Calculated properties

- molybdenum(IV) telluride (space group Pnnm): optB88-vdW DOS near EF (about ±0.2 eV) 0.502 states/eV per atom
- LiMgCuSn (space group F-43m): GGA-PBEsol DOS near EF (about ±0.2 eV) 0.176 states/eV per atom, average electron speed at the Fermi level 8.230 10⁵ m/s, G_VRH 32.55 GPa, VRH Young's modulus 83.49 GPa, elastic constant C11 83.75 GPa, elastic constant C12 54.05 GPa